{"formula": "ScWMn₂", "sg": "Fm3̄m", "xc": "PBEsol", "ρ [g cm⁻³]": 10.35, "decomposition energy (negative if stable) [meV atom⁻¹]": 119, "density of states at the Fermi level [per eV per atom]": 0.81}
{"formula": "AcP", "sg": "P6₃/mmc", "xc": "r²SCAN", "ρ [g cm⁻³]": 6.72, "E_coh per atom [eV atom⁻¹]": 5.01}
{"formula": "Na6O(SO4)2", "sg": "Fm-3m", "xc": "r2SCAN+rVV10", "ρ [g cm⁻³]": 2.62, "decomposition energy (negative if stable) [meV atom⁻¹]": -10, "E_coh per atom [eV atom⁻¹]": 4.18}
{"formula": "ScNbC₂", "sg": "R3̄m", "xc": "r2SCAN+rVV10", "ρ [g cm⁻³]": 5.74, "decomposition energy (negative if stable) [meV atom⁻¹]": -42, "E_coh per atom [eV atom⁻¹]": 7.38, "density of states at the Fermi level [per eV per atom]": 0.13}
{"formula": "Sc7ZrV7O28(CO4)", "sg": "Fmm2", "xc": "HSE06", "ρ [g cm⁻³]": 3.91, "decomposition energy (negative if stable) [meV atom⁻¹]": 27}
{"formula": "NiPtPb₃", "sg": "Pnma", "xc": "r²SCAN", "ρ [g cm⁻³]": 12.75, "E_coh per atom [eV atom⁻¹]": 3.82, "density of states at the Fermi level [per eV per atom]": 0.45}
{"formula": "NaAgAu₂Ti₂O₆", "sg": "C2/m", "xc": "r²SCAN", "ρ [g cm⁻³]": 7.68, "decomposition energy (negative if stable) [meV atom⁻¹]": 11, "E_coh per atom [eV atom⁻¹]": 5.08}
{"formula": "BaSr₄Zn₂TiN₆", "sg": "P4/nmm", "xc": "r²SCAN", "ρ [g cm⁻³]": 4.88, "decomposition energy (negative if stable) [meV atom⁻¹]": 13, "E_coh per atom [eV atom⁻¹]": 4.20}
{"formula": "BaSiTeO₆", "sg": "P312", "xc": "r2SCAN+rVV10", "ρ [g cm⁻³]": 5.20, "decomposition energy (negative if stable) [meV atom⁻¹]": 4, "E_coh per atom [eV atom⁻¹]": 5.31}
{"formula": "LiZr₂TaC₂S₂", "sg": "R3̄m", "xc": "r²SCAN", "ρ [g cm⁻³]": 6.61, "E_coh per atom [eV atom⁻¹]": 6.58, "density of states at the Fermi level [per eV per atom]": 0.154}
{"formula": "K₃Na₂Ag₃Sn₄O₁₂", "sg": "C2/m", "xc": "r²SCAN", "ρ [g cm⁻³]": 5.61, "decomposition energy (negative if stable) [meV atom⁻¹]": -3, "E_coh per atom [eV atom⁻¹]": 4.08}
{"formula": "Li₃Mn₅Pt₄Sn₄", "sg": "P4̄3m", "xc": "r²SCAN", "ρ [g cm⁻³]": 9.99, "decomposition energy (negative if stable) [meV atom⁻¹]": 29, "E_coh per atom [eV atom⁻¹]": 4.07, "density of states at the Fermi level [per eV per atom]": 0.29}